cubic indium oxide, Zr_In defect, In(C2) site, q = +1, without phonon-carrier scattering, n_def = 1e20 cm⁻³
functional: r²SCAN + T-matrix and Boltzmann transport
remark: this method missed its lab check on dopants that give free carriers; the defect's scattering is probably a little low
lattice thermal conductivity (T = 300 K, boundary mean free path Λ_b = 20 nm): 3.72 W m-1 K-1
lattice thermal conductivity (T = 300 K, boundary mean free path Λ_b = 100 nm): 6.24 W m-1 K-1
lattice thermal conductivity (T = 300 K, boundary mean free path Λ_b = 1000 nm): 10.5 W m-1 K-1

wurtzite GaN (P63mc), Ru on Ga's site, charge +1, no free-carrier scattering, averaged over directions
functional: PBEsol (partly with r²SCAN force constants) + T-matrix and Boltzmann transport
remark: the same calculation in r2SCAN missed its lab check on dopants that give free carriers; the defect's scattering is probably a little low; from a small supercell, whose images affect the defect strongly
300 K lattice thermal conductivity at a defect density of 1E17 cm-3: 224 W m-1 K-1
300 K lattice thermal conductivity at a defect density of 1E18 cm-3: 222 W m-1 K-1
k_L (300 K, defect conc. 1e19 cm⁻³): 202 W m-1 K-1
lattice thermal conductivity at 300 K for a defect concentration of 1 × 10²⁰ cm⁻³: 132 W m-1 K-1
κ_L at 300 K with 1 × 10²¹ defects/cm³: 58.4 W m-1 K-1

wurtzite beryllium oxide (P6_3mc, #186), H_O defect, defects of charge +1, no scattering by free electrons or holes, mean over crystal directions
functional: r²SCAN + T-matrix and Boltzmann transport
remark: this method missed its lab check on dopants that give free carriers; the defect's scattering is probably a little low
300 K lattice thermal conductivity at a defect density of 1E17 cm-3: 353 W m-1 K-1
300 K lattice thermal conductivity at a defect density of 1E18 cm-3: 350 W m-1 K-1
k_L (300 K, defect conc. 1e19 cm⁻³): 319 W m-1 K-1
lattice thermal conductivity at 300 K for a defect concentration of 1 × 10²⁰ cm⁻³: 191 W m-1 K-1
κ_L at 300 K with 1 × 10²¹ defects/cm³: 70.0 W m-1 K-1

zinc blende indium phosphide (F-43m, #216), Si_In defect, q = +1, defect density 1×10²⁰ cm⁻³, without phonon-carrier scattering
functional: HSE06 (partly with r²SCAN force constants) + T-matrix and Boltzmann transport
remark: the same calculation in r2SCAN missed its lab check on dopants that give free carriers; the defect's scattering is probably a little low
lattice thermal conductivity at 300 K with defect scattering from force-constant changes only: 44.8 W m-1 K-1

3C-silicon carbide, W_C defect, net charge +4, off-centre W in the optimised geometry, akin to an interstitial with an adjacent vacancy, scattering by mobile carriers omitted
functional: PBEsol (partly with r²SCAN force constants) + T-matrix and Boltzmann transport
remark: the same calculation in r2SCAN missed its lab check on dopants that give free carriers; the defect's scattering is probably a little low; may not be converged in the phonon mesh
300 K lattice thermal conductivity at a defect density of 1E17 cm-3: 475 W m-1 K-1
300 K lattice thermal conductivity at a defect density of 1E18 cm-3: 427 W m-1 K-1
k_L (300 K, defect conc. 1e19 cm⁻³): 267 W m-1 K-1
lattice thermal conductivity at 300 K for a defect concentration of 1 × 10²⁰ cm⁻³: 92.1 W m-1 K-1

monoclinic hafnium oxide (P2_1/c, #14), Al_Hf defect, defects of charge -1 at 1×10²⁰ cm⁻³, no scattering by free electrons or holes, mean over crystal directions
functional: HSE06 (partly with r²SCAN force constants) + T-matrix and Boltzmann transport
remark: the same calculation in r2SCAN missed its lab check on dopants that give free carriers; the host's anharmonic force constants fit less well than usual
lattice thermal conductivity at 300 K with defect scattering from the mass difference only: 12.2 W m-1 K-1

zinc-blende GaSb (F-43m), B on Sb's site, charge -2, no free-carrier scattering
functional: HSE06 (partly with r²SCAN force constants) + T-matrix and Boltzmann transport
remark: the same calculation in r2SCAN missed its lab check on dopants that give free carriers; the defect's scattering is probably a little low
300 K lattice thermal conductivity at a defect density of 1E17 cm-3: 40.8 W m-1 K-1
300 K lattice thermal conductivity at a defect density of 1E18 cm-3: 40.4 W m-1 K-1
k_L (300 K, defect conc. 1e19 cm⁻³): 37.8 W m-1 K-1
lattice thermal conductivity at 300 K for a defect concentration of 1 × 10²⁰ cm⁻³: 25.6 W m-1 K-1
κ_L at 300 K with 1 × 10²¹ defects/cm³: 10.1 W m-1 K-1

corundum (alumina), Cu_Al defect, defect charge -2, Cu in a relaxed off-site position, scattering by free carriers excluded, 1e20 defects per cm³
functional: PBEsol (partly with r²SCAN force constants) + T-matrix and Boltzmann transport
remark: the same calculation in r2SCAN missed its lab check on dopants that give free carriers; the defect's scattering is probably a little low; may not be converged in the phonon mesh
lattice thermal conductivity perpendicular to the c axis at 300 K: 26.1 W m-1 K-1
phonon thermal conductivity parallel to the c-axis at T = 300 K: 26.5 W m-1 K-1

rutile tin dioxide, H_O defect, defects of charge +1, no scattering by free electrons or holes, mean over crystal directions
functional: HSE06 (partly with r²SCAN force constants) + T-matrix and Boltzmann transport
remark: the same calculation in r2SCAN missed its lab check on dopants that give free carriers; the defect's scattering is probably a little low
300 K lattice thermal conductivity at a defect density of 1E17 cm-3: 47.7 W m-1 K-1
300 K lattice thermal conductivity at a defect density of 1E18 cm-3: 47.2 W m-1 K-1
k_L (300 K, defect conc. 1e19 cm⁻³): 44.0 W m-1 K-1
lattice thermal conductivity at 300 K for a defect concentration of 1 × 10²⁰ cm⁻³: 31.2 W m-1 K-1
κ_L at 300 K with 1 × 10²¹ defects/cm³: 12.8 W m-1 K-1

β-silicon nitride (P6_3/m, #176), H_i defect, defects of charge +1 at 1×10²⁰ cm⁻³, no scattering by free electrons or holes, mean over crystal directions
functional: HSE06 (partly with r²SCAN force constants) + T-matrix and Boltzmann transport
remark: the same calculation in r2SCAN missed its lab check on dopants that give free carriers; the defect's scattering is probably a little low; this method makes the pure crystal's conductivity far too high
lattice thermal conductivity at 300 K with defect scattering from force-constant changes only (defect mass neglected): 176 W m-1 K-1

wurtzite aluminum nitride, W_i defect, neutral defect, directionally averaged
functional: r²SCAN + T-matrix and Boltzmann transport
remark: this method missed its lab check
300 K lattice thermal conductivity at a defect density of 1E17 cm-3: 342 W m-1 K-1
300 K lattice thermal conductivity at a defect density of 1E18 cm-3: 321 W m-1 K-1
k_L (300 K, defect conc. 1e19 cm⁻³): 222 W m-1 K-1
lattice thermal conductivity at 300 K for a defect concentration of 1 × 10²⁰ cm⁻³: 80.9 W m-1 K-1

diamond (carbon), S_C defect, defects of charge +2, ignoring scattering from mobile carriers
functional: PBEsol (partly with r²SCAN force constants) + T-matrix and Boltzmann transport
remark: the same calculation in r2SCAN missed its lab check on dopants that give free carriers; from a small supercell, whose images affect the defect strongly
300 K lattice thermal conductivity at a defect density of 1E17 cm-3: 2310 W m-1 K-1
300 K lattice thermal conductivity at a defect density of 1E18 cm-3: 2230 W m-1 K-1
k_L (300 K, defect conc. 1e19 cm⁻³): 1800 W m-1 K-1
lattice thermal conductivity at 300 K for a defect concentration of 1 × 10²⁰ cm⁻³: 969 W m-1 K-1
κ_L at 300 K with 1 × 10²¹ defects/cm³: 399 W m-1 K-1

alpha-gallium oxide, Ta_Ga defect, defects of charge +2, no scattering by free electrons or holes, mean over crystal directions
functional: HSE06 (partly with r²SCAN force constants) + T-matrix and Boltzmann transport
remark: the same calculation in r2SCAN missed its lab check on dopants that give free carriers; the defect's scattering is probably a little low
300 K lattice thermal conductivity at a defect density of 1E17 cm-3: 14.7 W m-1 K-1
300 K lattice thermal conductivity at a defect density of 1E18 cm-3: 14.6 W m-1 K-1
k_L (300 K, defect conc. 1e19 cm⁻³): 14.3 W m-1 K-1
lattice thermal conductivity at 300 K for a defect concentration of 1 × 10²⁰ cm⁻³: 12.1 W m-1 K-1
κ_L at 300 K with 1 × 10²¹ defects/cm³: 7.07 W m-1 K-1

rhombohedral indium gallium zinc oxide (ZnInGaO4) (R3m, #160), Au_Zn defect, ordered structure, charge state +1, phonon-carrier scattering neglected, defect concentration 1×10²⁰ cm⁻³, directionally averaged
functional: HSE06 (partly with r²SCAN force constants) + T-matrix and Boltzmann transport
remark: the same calculation in r2SCAN missed its lab check on dopants that give free carriers; the defect's scattering is probably a little low; the real, disordered material conducts heat much less well
lattice thermal conductivity at 300 K with defect scattering from force-constant changes only: 19.7 W m-1 K-1

zinc blende GeSi, Ni_i defect, modeled as ordered, uncharged defects at 1E20/cm³
functional: HSE06 (partly with r²SCAN force constants) + T-matrix and Boltzmann transport
remark: the same calculation in r2SCAN missed its lab check; the real, disordered material conducts heat much less well; rough, as an atom is too loosely held to be harmonic
lattice thermal conductivity (T = 300 K, boundary mean free path Λ_b = 20 nm): 8.34 W m-1 K-1
lattice thermal conductivity (T = 300 K, boundary mean free path Λ_b = 100 nm): 17.7 W m-1 K-1
lattice thermal conductivity (T = 300 K, boundary mean free path Λ_b = 1000 nm): 33.3 W m-1 K-1

zinc blende indium arsenide, Ge_In defect, defects of charge +1, ignoring scattering from mobile carriers
functional: HSE06 (partly with r²SCAN force constants) + T-matrix and Boltzmann transport
remark: the same calculation in r2SCAN missed its lab check on dopants that give free carriers; the defect's scattering is probably a little low
300 K lattice thermal conductivity at a defect density of 1E17 cm-3: 27.2 W m-1 K-1
300 K lattice thermal conductivity at a defect density of 1E18 cm-3: 27.2 W m-1 K-1
k_L (300 K, defect conc. 1e19 cm⁻³): 26.3 W m-1 K-1
lattice thermal conductivity at 300 K for a defect concentration of 1 × 10²⁰ cm⁻³: 21.6 W m-1 K-1
κ_L at 300 K with 1 × 10²¹ defects/cm³: 12.0 W m-1 K-1

c-silicon, Te_Si defect, net charge +1, 1 unpaired e⁻, 1E20 defects/cc, free-carrier scattering omitted
functional: r²SCAN + T-matrix and Boltzmann transport
remark: this method missed its lab check on dopants that give free carriers; leaves out scattering by the defect's spin or reorientation; sensitive to a small gap between the defect's levels
lattice thermal conductivity at 300 K with defect scattering from the mass difference only: 73.3 W m-1 K-1
lattice thermal conductivity at 300 K with defect scattering from force-constant changes only: 92.6 W m-1 K-1

rock salt magnesium oxide, Fe_Mg defect, defect charge +1, spin moment 5 μ_B, concentration 1·10²⁰ cm⁻³, neglecting scattering by free electrons and holes
functional: r²SCAN + T-matrix and Boltzmann transport
remark: this method missed its lab check on dopants that give free carriers; the defect's scattering is probably a little low; leaves out scattering by the defect's spin or reorientation
lattice thermal conductivity at 300 K with defect scattering from force-constant changes only: 50.8 W m-1 K-1

rutile germanium dioxide, germanium monovacancy (V_Ge), defects of charge -4 at 1×10²⁰ cm⁻³, no scattering by free electrons or holes, mean over crystal directions
functional: PBEsol (partly with r²SCAN force constants) + T-matrix and Boltzmann transport
remark: the same calculation in r2SCAN missed its lab check on dopants that give free carriers; the defect's scattering is probably a little low; the change in the bonds probably reaches beyond the atoms calculated; a lower structure may have been missed; this charge state may not be the stable one
lattice thermal conductivity (T = 300 K, boundary mean free path Λ_b = 20 nm): 10.2 W m-1 K-1
lattice thermal conductivity (T = 300 K, boundary mean free path Λ_b = 100 nm): 15.9 W m-1 K-1
lattice thermal conductivity (T = 300 K, boundary mean free path Λ_b = 1000 nm): 23.0 W m-1 K-1

B3 aluminum arsenide, O_i defect, q = -2, defect density 1×10²⁰ cm⁻³, without phonon-carrier scattering
functional: HSE06 (partly with r²SCAN force constants) + T-matrix and Boltzmann transport
remark: the same calculation in r2SCAN missed its lab check on dopants that give free carriers; the defect's scattering is probably a little low
lattice thermal conductivity (T = 300 K, boundary mean free path Λ_b = 20 nm): 5.92 W m-1 K-1
lattice thermal conductivity (T = 300 K, boundary mean free path Λ_b = 100 nm): 11.5 W m-1 K-1
lattice thermal conductivity (T = 300 K, boundary mean free path Λ_b = 1000 nm): 21.5 W m-1 K-1

c-boron nitride, C_N defect, q = -1, defect density 1×10²⁰ cm⁻³, without phonon-carrier scattering
functional: PBEsol (partly with r²SCAN force constants) + T-matrix and Boltzmann transport
remark: the same calculation in r2SCAN missed its lab check on dopants that give free carriers
lattice thermal conductivity at 300 K with defect scattering from the mass difference only: 861 W m-1 K-1

cubic BAs (F-43m), N on As's site, neutral
functional: HSE06 (partly with r²SCAN force constants) + T-matrix and Boltzmann transport
remark: the same calculation in r2SCAN missed its lab check
300 K lattice thermal conductivity at a defect density of 1E17 cm-3: 1600 W m-1 K-1
300 K lattice thermal conductivity at a defect density of 1E18 cm-3: 1400 W m-1 K-1
k_L (300 K, defect conc. 1e19 cm⁻³): 733 W m-1 K-1
lattice thermal conductivity at 300 K for a defect concentration of 1 × 10²⁰ cm⁻³: 235 W m-1 K-1
κ_L at 300 K with 1 × 10²¹ defects/cm³: 86.0 W m-1 K-1

diamond-cubic germanium (Fd-3m, #227), Li_Ge defect, net charge -3, off-centre Li in the optimised geometry, akin to an interstitial with an adjacent vacancy, scattering by mobile carriers omitted
functional: PBEsol (partly with r²SCAN force constants) + T-matrix and Boltzmann transport
remark: the same calculation in r2SCAN missed its lab check on dopants that give free carriers; rough, as it's largely extrapolated to long waves; rough, as its electronic state depends on the k-points; the host's gap nearly or wholly closes in this functional; rough, as a distortion around the defect is nearly unstable; the force constants are rough; sensitive to a small gap between the defect's levels
κ_L at 300 K with 1 × 10²¹ defects/cm³: 5.69 W m-1 K-1